DFT results

When a vacancy of O next to interstitial H in monoclinic HfO2 in P21/c (charge -2, spin 1/2, on the O site with 4 Hf at a mean 2.20 Å, about C1 symmetry, nucleus: Hf with 6 O at 2.09 to 2.27 Å, with the most spin) is calculated with DD-PBE0 on HSE06 geometries (remark: hardly checked against measurements for such a metal; the orbital term is left out, and may be large; the isotropic part lacks core polarization), the isotropic ¹⁷⁷Hf hyperfine coupling a is -18.3 MHz and the axial ¹⁷⁷Hf hyperfine coupling b (A∥ = a + 2b) is -5.69 MHz.